First-principles data

## HfSi$_3$CGe$_3$ (space group Pmm2, no. 25)
HSEsol results
remark: without LO-TO splitting
top zone-centre optical mode: 699 cm^-1